DFT results

| Formula | Space group | System | Theory | Density of states within about 0.2 eV of the Fermi level [states/eV per atom] |
|---|---|---|---|---|
| TiGa2 | Cmmm | +2.4% uniaxial strain along [010] | LAK | 0.404 |
| Nb6GaGe | Pm-3 | - | DFT-LDA | 1.431 |